DFT results

Within DFT (r2SCAN), decohesion at a (111) layer of bismuth atoms substituting for aluminum in Al (aluminum) (#225) (Bi areal density 3.63 nm⁻², i.e. 1 per 4 in-plane primitive cells, uncharged cell, interlayer spacing 2.30 Å at the cut) (remark: not checked against measurements; the guests' form in the crystal is probably only metastable) is found to have a change in rigid work of separation per Bi atom relative to the pure crystal of -1.12 eV, a maximum traction under rigid separation of 7.98 GPa and a relative change in peak traction with respect to the pure crystal of -41.4 %. Decohesion at a (111) layer of bismuth atoms substituting for copper in Cu (copper) (#225) (Bi areal density 4.52 nm⁻², i.e. 1 per 4 in-plane primitive cells, uncharged cell, interlayer spacing 2.06 Å at the cut) was studied in DFT (r2SCAN) (remark: not checked against measurements; the guests by themselves already part the crystal), where its change in rigid work of separation per Bi atom relative to the pure crystal equals -2.99 eV, its maximum traction under rigid separation equals 6.41 GPa and its relative change in peak traction with respect to the pure crystal equals -71.2 %.